Computed values

[PBEsol] IrPt₂ in P3̄m1, (101̄0)-oriented surface, 16.7 Å film: density of states within about 0.2 eV of the Fermi level = 1.467 states/eV per atom
[PBEsol] CsRb3Sr4Sb4 in I4mm: hole mass (harmonic mean over directions) = 0.814 m_e, shear modulus (Hill average) = 7.02 GPa, Young's modulus (Hill average) = 18.41 GPa, highest zone-centre vibration of the computed cell = 150.0 cm⁻¹, energy of mixing from RbSrSb and CsSrSb in the P4/nmm structure = 0.811 meV/atom, Poisson's ratio (Hill average) = 0.311
[r²SCAN+D3(BJ)] In₂Te₅ in C2/m, atomically thin sheet, 2 layers: ionization energy = 5.12 eV
[SG4] In₃GaBi₄ in P4̄3m, Al-for-Ga substitution (Al_Ga), 1 in 4: density of states within about 0.4 eV of the Fermi level = 0.430 states/eV per atom
[SevenNet-0 (machine-learned potential)] Ca₁₀N₄SeS₃ in P1: volume = 21.4 Å³/atom
[mBEEF] TiNb₂AlC₃ in R3m, Ta-for-Nb substitution (Ta_Nb) (6-fold site), 1 in 8: density of states within about 0.4 eV of the Fermi level = 0.428 states/eV per atom
[rVV10] MnGeSe₄ in P2/m, atomically thin sheet, 1 layer: work function = 5.59 eV
[r²SCAN+D3(BJ)] TiMo3S7Se in Pm, neutral S vacancy (site 4 of 7), 24-atom cell: mean outward shift of the defect site's first shell of neighbours = 0.195 Å, largest shift of a host atom = 0.431 Å
[r2SCAN] Mg2HfZn3 in P4/mmm, (110) surface, 8.9 Å film: density of states within about 0.2 eV of the Fermi level = 0.454 states/eV per atom
[r²SCAN+SOC] La₆IrP₂Se₃ in P1̄, Te-for-Se substitution (Te_Se) (site 2 of 2), 1 in 9 (remark: doubtful: it includes the strain energy of another functional's geometry): substitution energy = 0.99 eV
[rev-vdW-DF2] Pt₂Sn₂MoWS₁₂ in C2 (remark: doubtful): mean electron mass = 1.13 m_e
[HSE03] MgSn4Te5 in R-3m, (11-20) surface, 6.6 Å film (remark: doubtful: it includes the strain energy of another functional's geometry): surface energy = 0.38 J/m2
[HSE06] SrRh₂As₂ in I4/mmm, (101)-oriented surface, 7.6 Å film (remark: doubtful: it includes the strain energy of another functional's geometry): surface energy = 0.75 J/m2
[PET-OMat-S (machine-learned potential)] CrCo₃ in Pm3̄m, (111)-oriented surface, 4.0 Å film: surface energy = 2.39 J/m2
[r²SCAN+D3(BJ)-ATM+SOC] Ca₂BiF in P4/nmm, (001)-oriented surface, 8.8 Å film: computed band gap = 0.42 eV
[SevenNet-0 (machine-learned potential)] V₁₁Ir in Immm, (001)-oriented surface, 12.5 Å film: surface energy = 2.55 J/m2